Task: estimate the r2SCAN+rVV10 result for SiH(NMe2)3 adsorbed on hydroxylated monoclinic HfO2(-111), with 2.3 terminal OH and 2.3 bridging OH per nm² (non-dissociative adsorption, θ = 0.76 nm⁻²).
Answer: E$_{def}$,surf 0.36 eV, energy cost of distorting the adsorbate from its free geometry to its adsorbed geometry 0.78 eV, interaction energy of the deformed adsorbate and surface -2.50 eV and E$_{ads}$,nl (nonlocal dispersion part of the adsorption energy) -0.80 eV